r2SCAN run on ScPd2 (space group C2/m) finished: average interband dielectric loss factor ε″ over the 800–2500 nm band = 24
r2SCAN+rVV10 run on BiSnLa (space group No. 63) finished: average interband dielectric loss factor ε″ over the 800–2500 nm band = 27
r2SCAN run on FeCrVTi (space group No. 99) finished: average interband dielectric loss factor ε″ over the 800–2500 nm band = 32
r2SCAN run on Pd7GaTe2 (space group I4/mmm) finished: average interband dielectric loss factor ε″ over the 800–2500 nm band = 45
r2SCAN run on Cu3PtSr2 (space group No. 25) finished: average interband dielectric loss factor ε″ over the 800–2500 nm band = 15
r2SCAN run on Ga3PtSc2 (space group No. 156) finished: average interband dielectric loss factor ε″ over the 800–2500 nm band = 24
r2SCAN run on Pd4PtBi2 (space group C2/m) finished: average interband dielectric loss factor ε″ over the 800–2500 nm band = 47
r2SCAN run on AlGa2Ni3 (space group No. 164) finished: average interband dielectric loss factor ε″ over the 800–2500 nm band = 2.5
r2SCAN run on RuZr5 (space group No. 12) finished: average interband dielectric loss factor ε″ over the 800–2500 nm band = 42
r2SCAN run on GaZnRh2Sc4 (space group No. 166) finished: average interband dielectric loss factor ε″ over the 800–2500 nm band = 29
r2SCAN run on In2Ti4CN (space group No. 164) finished: average interband dielectric loss factor ε″ over the 800–2500 nm band = 31
r2SCAN run on La3Ge2Si2 (space group C2/m) finished: average interband dielectric loss factor ε″ over the 800–2500 nm band = 27
r2SCAN run on SnAlS2 (space group No. 166) finished: average interband dielectric loss factor ε″ over the 800–2500 nm band = 4.8
r2SCAN run on SnAu8Pd2 (space group No. 12) finished: average interband dielectric loss factor ε″ over the 800–2500 nm band = 33
r2SCAN run on Pt2Ca3P4 (space group No. 12) finished: average interband dielectric loss factor ε″ over the 800–2500 nm band = 8.8
r2SCAN run on CaLa2Ru (space group C2/m) finished: average interband dielectric loss factor ε″ over the 800–2500 nm band = 37